{"formula": "La₂Te₂S (001) surface", "sg": "Cmc2₁", "xc": "r2SCAN+rVV10", "surface energy σ [J m-2]": 0.63}
{"formula": "Ge2SiO6", "sg": "Ibam", "case": "(110) surface", "xc": "DFT (r2SCAN)", "surface energy σ [J m-2]": 1.07}
{"formula": "strontium tin selenide (SrSn₃Se₄)", "sg": "R3m", "xc": "r2SCAN+rVV10", "ρ [g/cm³]": 5.53, "energy relative to competing phases [meV atom⁻¹]": 31, "cohesive energy [eV/atom]": 3.80}
{"formula": "calcium palladium zinc phosphide (Ca₃Pd₂Zn₂P₄)", "sg": "P3̄m1", "xc": "DFT (r2SCAN)", "formation energy E_f of the most favorable swap defect between two different elements [eV]": 1.03}
{"formula": "lanthanum silver cadmium arsenide (LaAgCdAs₂)", "sg": "P3m1", "xc": "r2SCAN+rVV10", "magnetic moment [μB/atom]": 0.00}
{"formula": "ScRh3Si2", "sg": "P6/mmm", "case": "(21-31) surface", "xc": "DFT (r2SCAN)", "work function φ [eV]": 4.64}
{"formula": "zinc-blende InSb", "case": "Ni at an interstitial site (Niᵢ)", "xc": "the study of a defect (r2SCAN, against HSE06's band edges)", "defect formation enthalpy at mid-gap EF under the growth conditions most favourable to the defect [eV]": 1.63, "midgap interstitial formation energy E_form relative to the elemental phase [eV]": 1.38}
{"formula": "barium rhodium phosphide (BaRh₅P₂)", "sg": "Immm", "xc": "DFT (r2SCAN)", "ρ [g/cm³]": 9.04, "energy relative to competing phases [meV atom⁻¹]": 15, "cohesive energy [eV/atom]": 5.23, "density of states at the Fermi level [per eV per atom]": 0.35}
{"formula": "Ca3Zr2O7", "sg": "Cmc21", "case": "(100) surface", "xc": "band alignment in G0W0 (on r2SCAN's bands)", "ionisation potential of the most stable crystal face from one-shot GW [eV]": 6.26, "electron affinity χ at the G_0W_0 level [eV]": -0.10}
{"formula": "copper magnesium indium sulfide (CuMg₂InS₄)", "sg": "I4̄2m", "case": "Fe atom occupying an In lattice site (FeIn)", "xc": "r2SCAN, against HSE06's band edges", "acceptor charge transition level referenced to the VBM [eV]": 1.80, "depth of the defect's deepest level from the nearer band edge [eV]": 0.61}
{"formula": "manganese aluminum tin oxide (MnAl₁₅Sn₈O₃₂)", "sg": "P1", "xc": "DFT (r2SCAN)", "ρ [g/cm³]": 4.03, "cohesive energy [eV/atom]": 5.72}
{"formula": "ScSbTe₃ (011̄8) surface", "sg": "R3m", "xc": "r2SCAN+rVV10", "surface energy σ [J m-2]": 0.46}